the second intermediate in the aqueous cleavage of the Ta-O bond of TaO(OH)2-OTaO(OH)2 (a cluster model of Ta2O5) by HF2⁻ with NH4⁺, 3 further explicit waters, etchant at 1 mol/L, its parts already together, a path on which the metal first binds the new group; at this point: with the bond whole and a new group other than water on the metal by ωB97M-V/SMD//B3LYP-D4 → WBI of the Ta–O bond to the leaving group 0.97, IAO charge on the central Ta atom 2.04 e, IAO partial charge of the leaving oxygen atom -0.81 e
the fifth transition state in the aqueous cleavage of the Ta-O bond of TaO(OH)2-OTaO(OH)2 (a cluster model of Ta2O5) by two HF, 3 further explicit waters, etchant at 1 mol/L, its parts already together, a path on which the metal first binds the new group; at this point: 2 H transfers by ωB97M-V/SMD//B3LYP-D4 → WBI of the Ta–O bond to the leaving group 0.34, IAO charge on the central Ta atom 2.07 e, IAO partial charge of the leaving oxygen atom -0.77 e
intermediate state in Ta-O bond cleavage by Cl⁻(aq) in Ta₂O₅ modeled as the cluster TaO(OH)₂-OTaO(OH)₂, 3 further explicit waters, etchant at 1 mol/L, a path on which the metal first binds the new group; at this point: with the bond whole and a new group other than water on the metal by ωB97M-V/SMD//B3LYP-D4 → WBI of the Ta–O bond to the leaving group 0.40, IAO charge on the central Ta atom 1.85 e, IAO partial charge of the leaving oxygen atom -0.81 e, Ta-Cl WBO (newly formed bond) 0.35